DFT results

Compound, Symmetry, System, Method, Remark, Result
amorphous Ta2O5 with 4.7 OH groups/nm², -, "Ti atom (in C9H21O3Ti; bonded to 3 O, and to 3 O of the surface) of the adsorbed product of the step O-H* + Ti(OiPr)4 → O-Ti(OiPr)3* + iPrOH, adsorbed at a surface density of 0.79 × 10¹⁴ per cm²", r²SCAN ΔSCF on r²SCAN+rVV10 geometries, "not checked against measurements; one small patch, and a learned potential made the glass; the surface is metastable, as it has a lower form; the product may have lower forms; less sure for a transition metal in a compound", core-level Ti 2p3/2 binding-energy shift (relative to Ti bonded to 4 O in gaseous Ti(OiPr)4) 0.09 eV; initial-state part of the Ti 2p3/2 shift (relative to Ti bonded to 4 O in gaseous Ti(OiPr)4) 1.29 eV; final-state (screening) part of the Ti 2p3/2 shift (relative to Ti bonded to 4 O in gaseous Ti(OiPr)4) -1.20 eV
Au, Fm-3m, "freestanding nanowire (growth direction [110], diameter 2.05 nm), 55 atoms per unit cell, T = 300 K, transport along the wire axis", r²SCAN, not checked against measurements, ballistic Landauer conductance at μ − EF = -0.2 eV 37.4 G₀; ballistic Landauer conductance at μ − EF = -0.1 eV 36.7 G₀; ballistic Landauer conductance at μ − EF = +0.1 eV 37.5 G₀; ballistic Landauer conductance at μ − EF = +0.2 eV 38.1 G₀
single Ge vacancy in the near-interface region of HfO2 on (001)-oriented Ge, -, "0.5 Å into the Ge from interface 1, the upper (001) face of Ge against HfO2, at a site bonded to 2 Ge + 2 O", HSE06, one site in one model; includes a wider rearrangement of the stack; this method missed its lab check, "(0/-1) charge transition level above the Ge VBM 0.50 eV; trap depth below the Ge conduction band, 0/-1 transition 0.17 eV; 0/-1 CTL referenced to the VBM of amorphous HfO2 2.38 eV; conduction band minimum of amorphous HfO2 minus the (0/-1) charge transition level 3.18 eV"
HfZrO4, Pc, "vacancy of Hf, net spin 0 μB at charge 0 and 1 μB at charge -1", r²SCAN, "the same atoms are lower as another defect; a lower electronic state was found; the carrier changes its orbital on the way; one vibration describes it poorly; from an extrapolated curve; such barriers missed their lab check, and real ones can be far lower", "classical barrier to electron trapping by the defect in charge state 0, from configuration-coordinate curves 0.00 eV"
one F atom on free-standing monolayer h-BN with a vacancy cluster of one B and its three nearest neighbours, -, -, rev-vdW-DF2 on r²SCAN+rVV10 geometries, barely checked against measurements, "binding energy Eb at the lowest-energy site (with respect to the isolated atom, positive for binding) 4.14 eV; deepest-site binding energy relative to ½ F2 (negative if favourable) -2.97 eV; energy of the deepest site relative to adsorption on the pristine sheet -2.06 eV"
amorphous HfO2 with 6.7 OH groups/nm², -, "C atom (bonded to 2 H, and to O and 2 Hf of the surface) of intact adsorbed CH2, adsorbed at a surface density of 0.84 × 10¹⁴ per cm²", PBEsol ΔSCF on r²SCAN+rVV10 geometries, "its lab check passed, but had no case like this; one small patch, and a learned potential made the glass; at best metastable, as a reacted form is lower; a bond of the surface opens", "EB(C 1s) (adsorbate-free surface E_vac = 0, calibrated to one experimental line) 289.01 eV"
reaction NiCp(NO)* → Ni(Cp)* + NO* on Ni/Si-terminated NiSi(111) precovered with 2.6 Si per nm², -, A = 1.16 nm², rev-vdW-DF2, -, "TS Ni···N distance (bond cleavage) 2.76 angstrom; ν‡ (magnitude of the imaginary frequency, fixed slab) 56 1/cm; transition-state net Bader charge of the adsorbate -2.28 e; zero-point energy contribution to the forward activation barrier -0.02 eV"
reaction Rh(acac)(cod)* → Rh(cod)* + acac* on Rh(211) precovered with 11.2 H per nm², -, "1.78 nm² cell, acac: acetylacetonate, cod: 1,5-cyclooctadiene", harmonic transition-state theory on RPBE//rev-vdW-DF2, "any barrier to entering the layer is left out; only an estimate, as no saddle converged; may be too fast, as any rise to the separated fragments isn't counted", "log10 of the reactive sticking coefficient at 300 °C, neglecting site blocking by the layer -18.5"
Ga vacancy near the Si3N4 interface on both polar faces of Al0.25Ga0.75N, -, "5.8 Å into the Al0.25Ga0.75N from interface 1, the metal face, (0001), of Al0.25Ga0.75N against Si3N4, at a site bonded to 4 N, Fermi level at the VBM of Al0.25Ga0.75N, against α-Ga", HISS, one site in one model; a hybrid's energy for a metal is a doubtful reference; not checked against measurements, defect formation energy in charge state 0 7.90 eV; defect formation energy in charge state -1 9.85 eV; defect formation energy in charge state -2 12.39 eV; defect formation energy in charge state -3 15.32 eV
amorphous Ga-Zn oxide (Ga:Zn = 5:1), -, "O atom (bonded to 2 Ga and 1 Zn; 3.76 Å from the defect) at an O vacancy holding two H (charge +2; as one H on metal and a hydroxyl; the missing O was bonded to 3 Ga; nearest metals Ga at 1.8 Å, Ga at 2.0 Å, Ga at 2.2 Å, Ga at 3.1 Å and Zn at 3.6 Å)", LAK on r²SCAN geometries, "such values missed their lab check; a learned potential made the glass; the sign means little, as η is near 1", C_Q(¹⁷O) -5.07 MHz
gaseous Al(OH)(Me-amd)2, -, "name: bis(N,N'-dimethylacetamidinato)(hydroxo)aluminium", ωB97X-D3(BJ), -, "q_Hirshfeld(Al) 0.48 e; Hirshfeld charge on the hydroxyl group -0.31 e; least positive Hirshfeld charge on one N,N'-dimethylacetamidinato ligand -0.10 e; most positive Hirshfeld charge on one N,N'-dimethylacetamidinato ligand -0.08 e"
solid Co(tmeda)(C3H9SSi)2 (C3H9SSi has SMILES C[Si](C)(C)[S-]), -, 6 formula units per primitive cell of the C2/c molecular crystal, PBE0-D4//rev-vdW-DF2, the same calculation in rev-vdW-DF2 missed its lab check on differences between like compounds, "static sublimation energy without vibrational contributions 129.4 kJ mol⁻¹; Δ_subH at 298 K (approximated by static Δ_subE − 2RT) 124.4 kJ mol⁻¹; change in D4 dispersion energy on sublimation (static, gas minus crystal) 122.5 kJ mol⁻¹"